Calculations on a random solid solution of In0.875Mn0.125N (No. 186) with DFT (r2SCAN) yield a formation energy from the elements of -0.09 eV/atom.
Calculations on a random solid solution of Lu0.125Sc0.875VO4 (No. 141) with DFT (r2SCAN) yield a formation energy from the elements of -3.15 eV/atom.
Calculations on a random solid solution of (Bi0.75Sb0.25)2S3 (No. 62) with r2SCAN+rVV10 yield a formation energy from the elements of -0.42 eV/atom.
With DFT (r2SCAN), we obtain for stannite-type CuZn2GaS4 a formation energy from the elements of -0.84 eV/atom.
With DFT (r2SCAN), we obtain for a random solid solution of BaZr0.905Ti0.095O3 (No. 221) a formation energy from the elements of -3.58 eV/atom.
Calculations on a random solid solution of BaSi0.875Ge0.125O3 (No. 19) with DFT (r2SCAN) yield a formation energy from the elements of -3.13 eV/atom.
Calculations on a random alloy of Lu2Ti0.7Sn1.3O7 (Fd-3m) with DFT (r2SCAN) yield a formation energy from the elements of -3.07 eV/atom.
With DFT (r2SCAN), we obtain for a random solid solution of SrZr0.875Sn0.125O3 (No. 140) (remark: The cell didn't keep the structure that is given, since the atoms of one kind of site moved 0.36 Å together, so its values are those of a distorted form) a formation energy from the elements of -3.45 eV/atom.
Calculations on a random solid solution of (Ba0.875Sr0.125)2SiO4 (No. 62) with DFT (r2SCAN) yield a formation energy from the elements of -3.26 eV/atom.
With DFT (r2SCAN), we obtain for Ca2CrN3 (No. 2) a formation energy from the elements of -1.16 eV/atom.
Calculations on BaSr3Ni (No. 107) with r2SCAN+rVV10 yield a formation energy from the elements of 0.04 eV/atom.
Calculations on PaOBr (C2/m) with r2SCAN+rVV10 yield a formation energy from the elements of -2.66 eV/atom.
With DFT (r2SCAN), we obtain for a random solid solution of NiAlGa (Ga content 26.7%) (No. 221) a formation energy from the elements of -0.59 eV/atom.
Calculations on a random alloy of Co1.5Pd0.5MnAl (Fm-3m) with DFT (r2SCAN) yield a formation energy from the elements of -0.45 eV/atom.
With r2SCAN+rVV10, we obtain for ZrNbS4 (No. 10) a formation energy from the elements of -1.44 eV/atom.
Calculations on a random alloy of MgTe0.938O0.062 (P63mc) with r2SCAN+rVV10 yield a formation energy from the elements of -1.09 eV/atom.